Simulation summary

- hydroxylated monoclinic HfO2(-111) with 2.3 terminal and 2.3 bridging OH/nm², reaction O-H* + MoOCl4 → O-MoOCl3* + HCl (first ligand exchange), surface cell area 1.31 nm²: ωB97M-V//r2SCAN+rVV10 (remark: r2SCAN+rVV10 missed its lab check on barriers; a lower path may exist) transition state energy with respect to the isolated reactants -0.96 eV, activation energy of the reverse reaction starting from the adsorbed products 1.39 eV
- ZnInGaO4 (space group R3m), W on Zn's site, ordered model, charge +4: r2SCAN meta-GGA nearest-neighbor W–O distance (3 O atoms) 1.80 angstrom, k_stretch(W–O) for the 3 nearest O atoms 32.2 eV/Å², W–O distance (4th nearest O atom) 1.81 angstrom, W–O stretching force constant for the 4th nearest O atom 28.1 eV/Å², W–O distance (5th nearest O atom) 2.34 angstrom, W–O stretching force constant for the 5th nearest O atom -1.4 eV/Å²
- NH2 on Ru(0001), 1.02 nm² surface supercell: r2SCAN+rVV10//rev-vdW-DF2 E_form per adsorbate (mean, 1.0 nm⁻², reference states NH3(g), H2(g)) -0.81 eV, E_form per adsorbate (mean, 3.9 nm⁻², reference states NH3(g), H2(g)) -0.75 eV, E_form per adsorbate (mean, 7.9 nm⁻², reference states NH3(g), H2(g)) -0.75 eV, E_form per adsorbate (mean, 9.8 nm⁻², reference states NH3(g), H2(g)) -0.56 eV, E_form per adsorbate (mean, 11.8 nm⁻², reference states NH3(g), H2(g)) -0.43 eV, E_form per adsorbate (mean, 12.8 nm⁻², reference states NH3(g), H2(g)) -0.28 eV
- amorphous SiO2 with 4.1 OH per nm², reaction O-[C3H9Si]* + MoO2Cl2 → O-MoO2Cl* + [C3H9Si]Cl at a full inhibitor layer of (diethylamino)trimethylsilane (bound by SiMe3(NEt2) + H* → SiC3H9* + C4H11N; 2.8 per nm²), less one molecule per cell,, 1.45 nm² cell, gas at 10 Pa: transition-state theory on rev-vdW-DF2//r2SCAN+rVV10 (remark: not checked against measurements; one patch of a glass that a learned potential made; the slab has a lower form; with estimated vibrations) log₁₀ of the net reaction rate per surface site (s⁻¹) at 250 °C, side reactions ignored -11.4, log₁₀ of the net reaction rate per surface site (s⁻¹) at 400 °C, side reactions ignored -8.9, log₁₀ of the net reaction rate per surface site (s⁻¹) at 550 °C, side reactions ignored -7.3
- Si-I, Y(Si), M_tot = 0 μ_B at q = +1, M_tot = 1 μ_B at q = 0: DD-r2SCAN + one-dimensional multiphonon theory with HSE06 coupling (remark: such values missed their lab check badly, and real capture can be far faster) direct non-radiative multiphonon capture cross-section for holes at 300 K, defect initially in charge state 0 3.3e-15 cm²